crystal & space group & method & remark & mean electron mass [electron masses] \\
\hline
K₂SeSO₈ & P1 & HLE17 & doubtful & 4.87 \\